Simulation summary

Q: What does HSE06 hybrid DFT give for a (100)-oriented trirutile Li2GeF6 surface (9.2 Å film)?
A: The surface energy σ is 0.79 J m⁻².

Task: estimate the DFT (PBEsol) result for a (110)-oriented ReSeTe surface (F-43m, cubic) (9.0 Å film).
Answer: surface energy σ 1.20 J m⁻²

Q: What does r2SCAN meta-GGA give for a (010)-oriented PtCaSi surface (P21/c, monoclinic) (5.7 Å film)?
A: The surface energy σ is 1.12 J m⁻².

Task: estimate the DFT (PBEsol) result for a (001)-oriented In2Sc4O surface (I4/mmm, tetragonal) (7.5 Å film).
Answer: surface energy σ 0.78 J m⁻²

Q: What does r²SCAN+SOC give for a (11-20)-oriented LaCa2N2 surface (R-3m, rhombohedral) (7.4 Å film)?
A: The surface energy σ is 0.85 J m⁻².

Task: estimate the HISS result for a (100)-oriented Y3Ge2 surface (P4/mbm, tetragonal) (3.8 Å film) (remark: doubtful: it includes the strain energy of another functional's geometry).
Answer: surface energy σ 1.45 J m⁻²

Q: What does BEEF-vdW give for the (010) surface of Nb5Al (Cmmm) (6.8 Å film) (remark: doubtful: it includes the strain energy of another functional's geometry)?
A: The surface energy σ is 2.58 J m⁻².

Q: What does HSE06 hybrid DFT give for a (010)-oriented Sn4Au2Pd surface (C2/m, monoclinic) (10.4 Å film) (remark: doubtful: it includes the strain energy of another functional's geometry)?
A: The surface energy σ is 0.82 J m⁻².

Q: What does MACE-MPA-0 (machine-learned potential) give for a (100)-oriented ZnCdO2 surface (Pna21, orthorhombic) (14.7 Å film)?
A: The surface energy σ is 0.72 J m⁻².

Task: estimate the HSE06 hybrid DFT result for a (100)-oriented CdFrP surface (P4/nmm, tetragonal) (15.7 Å film).
Answer: surface energy σ 0.36 J m⁻²

Task: estimate the MACE-MPA-0 (machine-learned potential) result for a (11-20)-oriented GaNiPtSc surface (P-6m2, hexagonal) (6.2 Å film).
Answer: surface energy σ 1.37 J m⁻²

Task: estimate the r2SCAN meta-GGA result for the (110) surface of Fe4Pt5Ni (P4/mmm) (7.6 Å film).
Answer: surface energy σ 2.30 J m⁻²

Q: What does HSE06 hybrid DFT give for the (10-10) surface of YPo (Fm-3m) (3.8 Å film) (remark: doubtful: it includes the strain energy of another functional's geometry)?
A: The surface energy σ is 0.57 J m⁻².

Task: estimate the DFT (PBEsol) result for a (100)-oriented monoclinic HfO2 surface (P21/c, monoclinic) (5.0 Å film).
Answer: surface energy σ 1.65 J m⁻²

Q: What does SevenNet-l3i5 (machine-learned potential) give for a (001)-oriented MnMo5Nb6 surface (Immm, orthorhombic) (6.7 Å film)?
A: The surface energy σ is 2.09 J m⁻².

Task: estimate the r2SCAN meta-GGA result for a (100)-oriented FeTi4 surface (I4/m, tetragonal) (14.1 Å film).
Answer: surface energy σ 2.44 J m⁻²